Calculated properties

LC-ωPBE-D3(BJ)/SMD//B3LYP-D4 gives Si–C acid hydrolysis by H3O⁺(aq) in SiC or SiCO modeled as a SiF3-CH2Si(OH)3 cluster (microsolvated by 3 extra waters, 1 mol/L etchant, associative route) (remark: this method missed its lab check; the change with temperature is unreliable; probably too high, as the hydronium must stay beside the bond) a log10 of the reaction rate per bond in 1/s from the Eyring equation at 80 °C with 1 M etchant of -16.2 and a log10 of the reaction rate per bond in 1/s from the Eyring equation at 160 °C with 1 M etchant of -13.0.
r²SCAN-D4/SMD//B3LYP-D4 gives OH⁻-mediated Ge–Si bond scission in the SiGe model cluster Ge(OH)F2-SiH3 in water (microsolvated by 3 extra waters, 1 mol/L etchant, associative route) (remark: this method missed its lab check; the change with temperature is unreliable; ωB97M-V's barriers for Ge and SiGe are far above those from measured etch rates) a log10 of the reaction rate per bond in 1/s from the Eyring equation at 80 °C with 1 M etchant of -8.7.
PBE0-D3(BJ)/SMD//B3LYP-D4 predicts that the aqueous cleavage of the Si-C bond of SiF3-CH2Cl (a cluster model of a low-k film, as made or after a plasma) by water (associative mechanism, in pure water, 3 extra water molecules treated explicitly) (remark: this method missed its lab check; the change with temperature is unreliable) has a log10(k_Eyring/s⁻¹) per bond at 80 °C in pure water of -8.4 and a log10(k_Eyring/s⁻¹) per bond at 160 °C in pure water of -6.0.
LC-ωPBE-D3(BJ)/SMD//B3LYP-D4 gives the wet-etch step in which HF in water breaks the Ge-Si bond of the SiGe cluster model GeH2(SiH3)-SiH3 (1 M etchant, +4 explicit H2O, direct reaction, no adduct formed) (remark: this method missed its lab check; the change with temperature is unreliable; ωB97M-V's barriers for Ge and SiGe are far above those from measured etch rates) a log10 of the reaction rate per bond in 1/s from the Eyring equation at 80 °C with 1 M etchant of -15.1.
DLPNO-CCSD(T)/CBS//B3LYP-D4 plus ωB97M-V/SMD solvation gives the aqueous cleavage of the Hf-N bond of HfF3-NH2 (a cluster model of the oxidised surface of a nitride of Hf) by F⁻ (3 further explicit waters, etchant at 1 mol/L, a path on which the metal first binds the new group) (remark: this method missed its lab check; the change with temperature is unreliable; the metal has fewer neighbors than in many solids, so may react far more easily than its film; the metal may hold too few waters; ωB97M-V's barriers on metals are below measured ones) a log10 of the reaction rate per bond in 1/s from the Eyring equation at 80 °C with 1 M etchant of 4.7.
LC-ωPBE-D3(BJ)/SMD//B3LYP-D4 gives Si(OSiH3)2(SiH3)-H + OH⁻ + N(CH3)4⁺ (aq), Si-H bond cleavage (Si native oxide cluster model) (with 3 extra water molecules treated explicitly, 1 mol L⁻¹ preassembled etchant, via an associative pathway) (remark: this method missed its lab check; the change with temperature is unreliable) a per-bond log10 TST rate (rate in s⁻¹) for 1 M preassociated etchant at T = 80 °C of 6.2.
ωB97M-V/C-PCM//B3LYP-D4 gives acid hydrolysis of the Ti–O bond in the TiO2 cluster model Ti(OH)F2-OTi(OH)3 by aqueous H3O⁺ (reactants plus 3 explicit H2O, etchant conc. 1 M, hydrolysis route) (remark: this method missed its lab check; the change with temperature is unreliable; the metal has fewer neighbors than in many solids, so may react far more easily than its film; the metal may hold too few waters; ωB97M-V's barriers on metals are below measured ones; forms with a further bridge, which can be much lower, were left out) a log10 of the reaction rate per bond in 1/s from the Eyring equation at 80 °C with 1 M etchant of 5.2 and a log10 of the reaction rate per bond in 1/s from the Eyring equation at 160 °C with 1 M etchant of 6.7.
PBE0-D3(BJ)/SMD//B3LYP-D4 predicts that the aqueous cleavage of the Ti-O bond of Ti(OH)3-OTi(OH)3 (a cluster model of TiO2) by NH3 (3 further explicit waters, etchant at 1 mol/L, a path on which the metal first binds the new group) (remark: this method missed its lab check; the change with temperature is unreliable; B3LYP-D4 and ωB97M-V disagree, so the saddle may be misplaced; the metal has fewer neighbors than in many solids, so may react far more easily than its film; the metal may hold too few waters; ωB97M-V's barriers on metals are below measured ones; forms with a further bridge, which can be much lower, were left out) has a log10 of the reaction rate per bond in 1/s from the Eyring equation at 80 °C with 1 M etchant of 2.3.
DLPNO-CCSD(T)/CBS//B3LYP-D4 plus ωB97M-V/SMD solvation predicts that aqueous-phase hydrolysis of the B–N linkage in the cluster B(OH)2-NHBH2 modelling boron nitride (associative mechanism, in pure water, 3 extra water molecules treated explicitly) (remark: this method missed its lab check; the change with temperature is unreliable; a lower path may exist) has a log10(k_Eyring/s⁻¹) per bond at 80 °C in pure water of -4.4 and a log10(k_Eyring/s⁻¹) per bond at 160 °C in pure water of -2.7.
r²SCAN-D4/SMD//B3LYP-D4 predicts that the aqueous cleavage of the Si-Si bond of Si(OH)-Si at a corner of a ten-atom cage cut from silicon and capped with H, as on a (111) face (a cluster model of silicon) by F⁻ with NH4⁺ (with 3 extra water molecules treated explicitly, 1 mol L⁻¹ preassembled etchant, via an associative pathway) (remark: this method missed its lab check; the change with temperature is unreliable) has a per-bond log10 TST rate (rate in s⁻¹) for 1 M preassociated etchant at T = 80 °C of 1.7.
PBE0-D3(BJ)/SMD//B3LYP-D4 gives the wet-etch step in which HF in water breaks the Si-O bond of the SiO2 cluster model SiF3-OSiH3 (1 M etchant, no further explicit water, associative path) (remark: this method missed its lab check; the change with temperature is unreliable) a log10 of the reaction rate per bond in 1/s from the Eyring equation at 80 °C with 1 M etchant of -3.1.
PBE0-D3(BJ)/SMD//B3LYP-D4 gives the aqueous cleavage of the Si-N bond of Si(OH)3-N(CH3)SiH3 (a cluster model of SiCN) by acid hydrolysis with H3O⁺ (3 further explicit waters, etchant at 1 mol/L, associative path) (remark: this method missed its lab check; the change with temperature is unreliable; ωB97M-V's Si-N barriers are far below those from measured etch rates) a log10 of the reaction rate per bond in 1/s from the Eyring equation at 80 °C with 1 M etchant of 6.0 and a log10 of the reaction rate per bond in 1/s from the Eyring equation at 160 °C with 1 M etchant of 5.4.
PBE0-D3(BJ)/SMD//B3LYP-D4 predicts that cleavage of the Si-O bond of Si(OH)2-O by H3PO4 with H3O⁺ in aqueous solution, ring Si(OH)2O(SiH2O) (cluster model of strained SiO2) (with 3 extra water molecules treated explicitly, 1 mol L⁻¹ preassembled etchant, via an associative pathway) (remark: this method missed its lab check; the change with temperature is unreliable) has a per-bond log10 TST rate (rate in s⁻¹) for 1 M preassociated etchant at T = 80 °C of 6.6 and a per-bond log10 TST rate (rate in s⁻¹) for 1 M preassociated etchant at T = 160 °C of 5.8.
ωB97M-V/C-PCM//B3LYP-D4 gives peracetic acid oxidation of the Si–C bond of the low-k organosilicate model cluster Si(OH)F2–CH3 in water (with 3 extra water molecules treated explicitly, 1 mol L⁻¹ etchant, oxidation via a multistep mechanism) (remark: this method missed its lab check; the change with temperature is unreliable; probably too high, as this functional overestimates saddles with a long O-O bond) a log10 of the reaction rate per bond in 1/s from the Eyring equation at 80 °C with 1 M etchant of -8.8.
PBE0-D3(BJ)/SMD//B3LYP-D4 gives the aqueous cleavage of the Si-C bond of Si(CH3)(OH)2-CH3 (a cluster model of a low-k organosilicate) by F⁻ (3 further explicit waters, etchant at 1 mol/L, associative path) (remark: this method missed its lab check; the change with temperature is unreliable) a log10 of the reaction rate per bond in 1/s from the Eyring equation at 80 °C with 1 M etchant of -13.3.
LC-ωPBE-D3(BJ)/SMD//B3LYP-D4 predicts that HF2⁻-induced Si–Si cleavage of SiH2(SiH3)-SiH3 in water (cluster model for Si) (microsolvated by 6 extra waters, 1 mol/L etchant, associative route) (remark: this method missed its lab check; the change with temperature is unreliable; rough, as its top isn't a saddle) has a log10 of the reaction rate per bond in 1/s from the Eyring equation at 80 °C with 1 M etchant of -7.4.
ωB97M-V/C-PCM//B3LYP-D4 predicts that the aqueous cleavage of the Ge-Si bond of GeH(SiH3)(OH)-SiH3 (a cluster model of SiGe) by water (helped by H3PO4) (3 further explicit waters, etchant at 1 mol/L, direct path with no adduct) (remark: this method missed its lab check; the change with temperature is unreliable; ωB97M-V's barriers for Ge and SiGe are far above those from measured etch rates) has a log10 of the reaction rate per bond in 1/s from the Eyring equation at 80 °C with 1 M etchant of -14.8 and a log10 of the reaction rate per bond in 1/s from the Eyring equation at 160 °C with 1 M etchant of -11.5.
ωB97M-V/C-PCM//B3LYP-D4 gives H3PO4-assisted hydrolysis of the Si–O bond in SiF3-OHf(OH)3 (hafnium silicate cluster model) in aqueous solution (microsolvated by 3 extra waters, 1 mol/L etchant, associative route) (remark: this method missed its lab check; the change with temperature is unreliable; the metal has fewer neighbors than in many solids, so may react far more easily than its film; the metal may hold too few waters; forms with a further bridge, which can be much lower, were left out) a log10 of the reaction rate per bond in 1/s from the Eyring equation at 80 °C with 1 M etchant of 3.7 and a log10 of the reaction rate per bond in 1/s from the Eyring equation at 160 °C with 1 M etchant of 5.2.
LC-ωPBE-D3(BJ)/SMD//B3LYP-D4 predicts that the cleavage of the Si–Si bond in the Si cluster model SiH2(SiH3)-SiH3 by HF in water (1 extra explicit H2O, 1 M etchant, associative mechanism) (remark: this method missed its lab check; the change with temperature is unreliable) has a log10 of the reaction rate per bond in 1/s from the Eyring equation at 80 °C with 1 M etchant of -12.2.
r²SCAN-D4/SMD//B3LYP-D4 gives Ga(OH)2(H2O)-OGa(OH)2(H2O) + NH2OH(aq) (Ga–O cleavage, attack via the etchant's O, Ga2O3 cluster model) (explicit solvation by 3 further H2O, 1 mol dm⁻³ etchant, mechanism in which the metal first coordinates the new ligand) (remark: this method missed its lab check; the change with temperature is unreliable; the metal has fewer neighbors than in many solids, so may react far more easily than its film; the metal may hold too few waters; ωB97M-V's barriers on metals are below measured ones; forms with a further bridge, which can be much lower, were left out) a log10 of the reaction rate per bond in 1/s from the Eyring equation at 80 °C with 1 M etchant of 8.9.
ωB97M-V/C-PCM//B3LYP-D4 gives the aqueous cleavage of the Si-Si bond of SiF3-Si(SiH3)2GeH3 (a cluster model of SiGe) by OH⁻ (3 further explicit waters, etchant at 1 mol/L, associative path) (remark: this method missed its lab check; the change with temperature is unreliable) a log10 of the reaction rate per bond in 1/s from the Eyring equation at 80 °C with 1 M etchant of 4.5.
ωB97M-V/C-PCM//B3LYP-D4 predicts that aqueous-phase OH⁻-induced Zn–O cleavage of Zn(OH)(H2O)2–OSn(OH)3 (a cluster representing an oxide of In, Ga, Zn or Sn, such as IGZO or ITO) (reactants plus 3 explicit H2O, etchant conc. 1 M, hydrolysis route) (remark: this method missed its lab check; the change with temperature is unreliable; the metal has fewer neighbors than in many solids, so may react far more easily than its film; the metal may hold too few waters; ωB97M-V's barriers on metals are below measured ones; forms with a further bridge, which can be much lower, were left out) has a log10 of the reaction rate per bond in 1/s from the Eyring equation at 80 °C with 1 M etchant of 5.7.
ωB97M-V/C-PCM//B3LYP-D4 predicts that breaking of the germanium-oxygen (Ge-O) bond of the SiGe model cluster Ge(SiH3)3-OH by OH⁻ in water (microsolvated by 3 extra waters, 1 mol/L etchant, associative route) (remark: this method missed its lab check; the change with temperature is unreliable) has a log10 of the reaction rate per bond in 1/s from the Eyring equation at 80 °C with 1 M etchant of 7.1.
r²SCAN-D4/SMD//B3LYP-D4 predicts that the oxidation by aqueous H2O2 of the Si–Si bond in silicon modeled as a Si(OH)3–Si(SiH3)3 cluster (with 3 extra water molecules treated explicitly, 1 mol L⁻¹ etchant, oxidation via a multistep mechanism) (remark: this method missed its lab check; the change with temperature is unreliable) has a log10 of the reaction rate per bond in 1/s from the Eyring equation at 80 °C with 1 M etchant of 1.2.